{"formula": "low-cristobalite SiO2 (101) facet terminated by single silanols at 4.9/nm²", "case": "C atom (in C2H6InO3; bonded to 3 H and In) of the adsorbed product of the step O-InMe2* + O3 → O-InMe(CH2-OOOH)* (earlier: InMe3 binds at O-H and loses Me as CH4), coverage 0.61 per nm²", "xc": "r2SCAN+rVV10", "remark": "the product may have lower forms", "bond length C-H [Å]": 1.09, "bond length C-In [Å]": 2.13, "height above the adsorbate-free surface's top heavy atom [Å]": 1.7}
{"formula": "interstitial oxygen at the asymmetric Σ27 grain boundary (1 -4 1)/(-11 -4 5) in body-centred cubic molybdenum (35.4° misorientation)", "case": "site ranked 18 of 87 from the most stable by a learned potential, 0.79 solute atoms per nm²", "xc": "r²SCAN", "remark": "the solute changed the boundary's structure", "shortest O-Mo distance [Å]": 2.11, "Bader charge of the O solute [e]": -1.26, "Voronoi volume of the O solute [Å³]": 10.7}
{"formula": "amorphous Al2O3 film surface with an areal OH density of 7.2/nm²", "case": "reaction OH* + ethanedithiol → C2H5S2* + H2O (ethanedithiol = 1,2-ethanedithiol), 1.11 nm² cell, gas at 10 Pa", "xc": "transition-state theory on ωB97M-V//r2SCAN+rVV10", "remark": "r2SCAN+rVV10 missed its lab check on sticking probabilities; one patch of a glass that a learned potential made; the slab has a lower form", "Arrhenius activation energy of the reaction from the adsorbed state (250 °C) [eV]": 0.58, "log10 of the rate constant of the reaction from the adsorbed state in s⁻¹ (250 °C)": 5.8, "log10 of the reverse rate constant in s⁻¹ (250 °C)": 9.7, "log10 of the reaction probability per collision (250 °C)": -3.9}
{"formula": "Al(CH3)Cl2* dissociation into AlCl2* and CH3* on Rh(211)", "xc": "harmonic transition-state theory on rev-vdW-DF2", "remark": "this method missed its lab check on barriers", "log10 of the forward rate constant in s⁻¹ (200 °C)": 12.2, "log10 of the forward rate constant in s⁻¹ (300 °C)": 12.3, "log10 of the forward rate constant in s⁻¹ (400 °C)": 12.3, "log10 of the backward rate constant in s⁻¹ (300 °C, per site at unit coverages)": 7.4, "log10 of the reaction probability per collision from the gas (300 °C)": 0.0}
{"formula": "zinc-blende InP", "sg": "F-43m", "case": "interstitial H, charge +1, C3v symmetry, atom: the defect's H, with 1 P and 1 In as neighbours", "xc": "r²SCAN", "remark": "further local modes may be missing", "single-atom (Einstein) wavenumber (stiffest axis, with all other atoms held) [cm-1]": 2325, "single-atom (Einstein) wavenumber (middle axis, with all other atoms held) [cm-1]": 388, "single-atom (Einstein) wavenumber (softest axis, with all other atoms held) [cm-1]": 383}
{"formula": "pseudomorphic Fe on Cu(100)", "case": "1 monolayer", "xc": "r2SCAN+rVV10", "work function [eV]": 4.66, "shortest distance from the first layer to substrate Cu [Å]": 2.56, "Bader charge per atom of the first layer [e]": 0.14, "magnitude of the top layer's Hirshfeld spin moment per atom [μB]": 2.98, "top layer's d-band centre relative to the Fermi level [eV]": -1.26}
{"formula": "vacuum-separated HfO2 (101) slab containing 8 cation planes and constructed from the non-centrosymmetric orthorhombic structure (space group Pca2_1)", "case": "polar axis c, 1×2 cell, with 1 × (OH⁻ added on the positive face and H⁺ added on the negative face) per 73 Å² cell", "xc": "r2SCAN on r2SCAN+rVV10 geometries", "remark": "not checked against measurements; includes the effect of the field from its faces' net charge", "excess energy per surface area (mean of both faces, relative to the crystal and free H2O at 0 K) [J/m²]": 1.670, "energy relative to the bulk monoclinic (P21/c) phase and free H2O at 0 K [meV per cation]": 536.0, "energy change from the bare film (per pair of charges put on the faces, taking up H2O, negative if favorable) [eV]": -3.889}
{"formula": "tetragonal W5Si3", "sg": "I4/mcm, No. 140", "case": "vacancy-mediated W self-diffusion jump, 3.02 Å jump with fractional vector 0.08, 0.28, -0.25, from the 16k W site to the 4b W site", "xc": "PBEsol", "remark": "not checked against measurements", "energy barrier [eV]": 3.87, "energy barrier of the reverse jump [eV]": 3.07}
{"formula": "reaction H2* → 2 H* on Al/Sc-terminated Al3Sc(111) precovered with 13.8 Al per nm²", "case": "1.16 nm² cell", "xc": "r2SCAN+rVV10//rev-vdW-DF2", "remark": "the same calculation in rev-vdW-DF2 missed its lab check on clean surfaces' barriers; only an estimate, as no saddle converged; it binds differently on the clean surface", "energy of the transition state less that on the clean surface, both relative to the gas [eV]": 0.51}
{"formula": "OH-containing amorphous SiO2 (OH/Si molar ratio 1/6, cell composition Si36O75H6)", "case": "one triplet O2 molecule", "xc": "PBE0-D3(BJ) on r2SCAN+rVV10 geometries", "remark": "not checked against measurements; the glass is a bond-switching model; the search can miss sites where the gas takes an electron or reacts", "barrier to permeation (highest point of the easiest path through the glass, relative to the free gas, median over 5 cells) [eV]": 0.84, "barrier to diffusion (highest point of the easiest path through the glass, relative to the lowest site, median over 5 cells) [eV]": 1.04}
{"formula": "lone molybdenum adatom on a pseudomorphic Zn monolayer film on Cu(111)", "xc": "transition-state theory on r2SCAN+rVV10", "remark": "not checked against measurements; functionals disagree on its spin; the added element's arrangement is assumed", "rate per path of hopping in the easiest direction (25 °C) [s⁻¹]": 9.8e+10}
{"formula": "an intermediate of the gas-phase ligand exchange Cu(Me-amd) + Zn(C2H5)2 → Cu(C2H5) + Zn(Me-amd)(C2H5)", "case": "singlet, with both the old and the new bonds; Me-amd: N,N'-dimethylacetamidinate", "xc": "PBE0-D3(BJ)//ωB97X-D3(BJ)", "remark": "not checked against measurements", "enthalpy at 298 K relative to the separated reactants [kJ/mol]": -192.6}